Computed values

compound  case  method  remark  average Born effective charge of Mg along the a axis [e]  mean Born charge of magnesium in the b direction [e]  average c-axis Born charge of magnesium [e]  average Born effective charge of Zn along the a axis [e]  mean Born charge of zinc in the b direction [e]  average c-axis Born charge of zinc [e]
a (110) superlattice of rock-salt MgO and ZnO  3 and 1 cation planes in turn, stress-free, space group Pmmm, pseudocubic axes a ≤ b  PBEsol on r²SCAN+rVV10 geometries  not checked against measurements  2.02  2.02  1.98  2.18  2.18  2.35